Within DFT-PBEsol, tetragonal barium zirconate [#140] is found to have a ΔE$_{f}$ of -3.4 eV atom⁻¹. As measured, BaZrO3 (Pm-3m) has a formation enthalpy of -1779.5 kJ/mol, or -3.6886 eV/atom (298 K).
orthorhombic Ti$_{5}$Ge [#65] was studied in RPA@r²SCAN, where its ΔE$_{f}$ equals -0.3 eV atom⁻¹.
Within DFT-HSE06, monoclinic Ag$_{3}$Cd$_{2}$SbO$_{6}$ [#12] is found to have a ΔE$_{f}$ of -0.9 eV atom⁻¹.
Within DFT-PBEsol, trigonal Hf$_{3}$WSi$_{2}$C$_{6}$ [#156] is found to have a ΔE$_{f}$ of 0.1 eV atom⁻¹.
Within DFT-PBEsol, cubic Ag$_{6}$Bi$_{2}$SC$_{4}$O$_{16}$ [#203] is found to have a ΔE$_{f}$ of -0.8 eV atom⁻¹.
Y2NBi [P4/nmm] was studied in DFT-HSE06 (remark: doubtful: it includes the strain energy of another functional's geometry), where its ΔE$_{f}$ equals -1.5 eV atom⁻¹.
Within DFT-r2SCAN, ZrSe [P-62m] is found to have a ΔE$_{f}$ of -1.2 eV atom⁻¹.
hexagonal MoNi$_{5}$ [#189] was studied in DFT-HSE06 (remark: doubtful: it includes the strain energy of another functional's geometry), where its ΔE$_{f}$ equals 0.2 eV atom⁻¹.
Within PET-OMat-S (machine-learned potential), trigonal CoNi$_{3}$Cu$_{2}$ [#156] is found to have a ΔE$_{f}$ of 0.0 eV atom⁻¹.
Within DFT (LDA), tetragonal LaReIn$_{5}$ [#123] is found to have a ΔE$_{f}$ of -0.1 eV atom⁻¹.
Within HSE06+D3(BJ), triclinic C$_{22}$H$_{12}$S$_{4}$ [#2] (remark: doubtful: the cell isn't fully relaxed) is found to have a ΔE$_{f}$ of 0.0 eV atom⁻¹.
Within LAK, rhombohedral ordered Sc$_{0.6}$In$_{0.2}$Al$_{0.2}$N [#160] (remark: doubtful: it includes the strain energy of another functional's geometry) is found to have a ΔE$_{f}$ of -1.4 eV atom⁻¹.